Simulation summary

| Crystal | System | Functional | Remark | Base-10 logarithm of the rate constant for desorption of the intact molecule in s⁻¹ at 150 °C | Base-10 logarithm of the rate constant for desorption of the intact molecule in s⁻¹ at 250 °C | Base-10 logarithm of the rate constant for desorption of the intact molecule in s⁻¹ at 350 °C |
|---|---|---|---|---|---|---|
| clean (110) surface of tungsten | HfCl4 adsorbed on a full inhibitor layer of butanethiol (bound by BuSH → C4H9S* + ½ H2; 6.1 per nm²), less one molecule per cell,, surface cell area 1.48 nm² | transition-state theory on optB88-vdW//r2SCAN+rVV10 | not checked against measurements; the reference layer relaxed to a lower form; with estimated vibrations | 10.8 | 11.9 | 12.6 |